{"compound": "monocation [Al(C6H4O2)(H2O)4]⁺ in water solution", "system": "octahedral, singlet, ligand bound by 2 phenolic O; ligand, in any protonation state: catecholate", "method": "ωB97M-V/SMD//B3LYP-D4 with no outer waters", "lowest Wiberg bond order from Al to the ligand's phenolic O": 0.48, "highest Wiberg bond order from Al to the ligand's phenolic O": 0.49, "lowest Wiberg index between aluminum and an aqua ligand": 0.33, "WBI_max(Al–OH₂)": 0.35}